{"formula": "bare NiSi(010), in the setting Pnma, whose b is the shortest axis", "case": "surface Ni atom (bonded to 4 Si, and to I and Hf of the adsorbate; 0.2 Å above the adsorbate-free surface's top heavy atom) beside reacted HfI4 (split into HfI2 (on Ni and Si), I (on Ni) and I (on Si)), coverage 0.89 per nm²", "xc": "PBEsol ΔSCF on r2SCAN+rVV10 geometries", "remark": "its lab check passed, but had no case like this; the thin slab distorts; the surface is metastable, as it has a lower form; its calibration, in a metal, may not carry over; other products may be lower", "Ni 2p3/2 core-level binding energy (CLBE, Fermi-level reference, aligned to one measured peak) [eV]": 852.99}